## GaSe (Fm-3m)
PBE+D3(BJ) results
N(E) within ~0.2 eV of EF: 0.410 states/eV per atom
⟨vF⟩: 9.864 10⁵ m/s